Computed values

r2SCAN meta-GGA gives Ba1 F2 in Fm-3m, cubic (fluorite, sheared on the (111) plane in the [11-2] direction, all other stresses relaxed to zero) a bond length d of the most stretched F–F pair at a shear strain of 17.5% of 3.268 Å, a bond length d of the most stretched F–F pair at a shear strain of 21% of 3.298 Å and a bond length d of the most stretched F–F pair at a shear strain of 24.5% of 3.326 Å.